DFT results

formula & space group & case & theory & remark & defect formation enthalpy ΔH$_f$ [eV] \\
\hline
InGa$_6$Sb$_7$ & R3m & neutral copper interstitial, vs. pure elements, 42 atoms/cell & HSE06 & doubtful: it includes the strain energy of another functional's geometry & 1.6 \\